Simulation summary

Ni6Zn2C [Fm-3m], neutral Ni vacancy, 36-atom cell, from the pure elements; PET-OMat-S (machine-learned potential); defect formation energy 1.49 eV
Al7Ga5 [C2/m, #12], (100) surface, 19.7 Å thin film; vdW-DF-cx; work function Φ 4.07 eV
Ti12C3ON2 [Cmm2, #35]; r2SCAN; V/N 12.7 Å³/atom
CdSn4Se5 [I4/mmm], (001) surface, 14.7 Å film; PBEsol; work function Φ 4.26 eV
AgInTe2 [Pna21], Cd substituting for In, 1 in 8; LDA; calculated gap between the highest occupied and lowest unoccupied levels 0.000 eV
VTiCSi [Pmm2, #25], Vac(V)^0 (12-fold site), 32-atom simulation cell, with respect to the elemental phases; r2SCAN; defect formation energy 2.53 eV
NbTiCAs [P-3m1, #164]; HSE06 (remark: doubtful: it includes the strain energy of another functional's geometry); formation energy from the elements -0.96 eV/atom
Na2TlPS4 [I-42m], (100) surface, 10.6 Å film; HSE06; mean NN distance 2.370 Å; slab thickness between the outermost nuclei 9.528 Å; shortest interatomic contact 2.023 Å
InAuMg [F-43m, #216], Sn(In), on 1 of 16 sublattice sites; r2SCAN+D3(BJ) (remark: doubtful); mean density of states in a window of roughly ±0.4 eV centred on EF 0.412 states/eV per atom
Pt4CaP2 [P42/mnm, #136], V(Pt)^0, 28-atom simulation cell, with respect to the elemental phases; PET-OMAD-S (machine-learned potential); defect formation energy 0.71 eV
AlGa3Zn2O8 [R-3m, #166], Zn(Ga)^0, 28-atom host supercell; r2SCAN; calculated maximum bandgap in the neighbourhood of the Fermi energy 2.963 eV; calculated gap between the highest occupied and lowest unoccupied levels 0.000 eV
Ga2InTe2Se [Cm, #8], sheet, thickness 1 layer; HSE06+D3; calculated bandgap 2.09 eV